Simulation summary

crystal	symmetry	system	theory	remark	result
Ta5Nb	R-3m	-	r2SCAN+SOC	-	D(E) averaged from about 0.4 eV below to about 0.4 eV above E_F 0.960 states/eV per atom; mixing energy relative to Nb and Ta in the Fd3̄m structure -13.11 meV atom⁻¹
Ni₂SnAs(001)	Pmmn	6.5 Å film	DFT-HSE06	doubtful	work function 3.82 eV
Co₅B₂Si	Fmmm	neutral B on the Si site, 32-atom cell, from the pure elements	DFT-r2SCAN	-	E_form 1.07 eV
Co2FeAl	Fm-3m	Ag substituting for Co, 12.5% Ag	DFT (LDA)	doubtful	spin polarization ratio near the Fermi energy -46.73 %
Pt3Bi2Se2	I213	Pb substituting for Pt, 1 in 12	DFT-HSE06	-	D(E) averaged from about 0.4 eV below to about 0.4 eV above E_F 0.250 states/eV per atom
RuPdGeSi	Pmn2₁	Zn on the Si site, 1 in 8	mBEEF	-	calculated HOMO-LUMO gap 0.000 eV
WFe₄Al	F4̄3m	Zn on the Al site, 1 in 4	PET-OMat-S (machine-learned potential)	-	substitutional energy 0.83 eV
NbSn₃S₈	-	isolated sheet	SOGGA	-	D(E) averaged from about 0.4 eV below to about 0.4 eV above E_F 0.219 states/eV per atom
Ga₂SeS	-	Bi on the Se site in a sheet, 1 in 8	DFT-HSE06	doubtful	electron affinity (EA) 5.42 eV
MnPtSe4	P2/m	-	LDA (VWN)+U	-	magnetic moment per atom 0.54 μB/atom
V₅Al₂	C2/m	-	DFT-PBEsol	without LO-TO splitting	ω_max(Γ) 371 cm^-1
MgMnBi2S4Br2	C2/m	P substituting for S (4-fold site), 1 in 12	DFT-PBEsol	not the ground state	calculated HOMO-LUMO gap 0.000 eV; calculated widest band gap in the vicinity of the Fermi level 0.280 eV
Hf3Zr2S6Te4	Cm	-	HSE06+D3(BJ)	-	D(E) averaged from about 0.4 eV below to about 0.4 eV above E_F 0.165 states/eV per atom
CaZnIn5	P4/mmm	Ga substituting for In (12-fold site), 1 in 20	DFT-r2SCAN	-	D(E) averaged from about 0.4 eV below to about 0.4 eV above E_F 0.401 states/eV per atom
IrNi₂Sb₆	P3̄1m	Pt on the Ni site, 1 in 6	DFT-r2SCAN	-	D(E) averaged from about 0.4 eV below to about 0.4 eV above E_F 0.305 states/eV per atom
Rb₂CoI₄	P2₁/m	neutral I vacancy (site 1 of 3), 28-atom cell	DFT-HSE06	-	calculated HOMO-LUMO gap 1.447 eV; total spin magnetic moment of the cell 11 μB; highest spin magnetic moment among all atomic sites 2.545 μB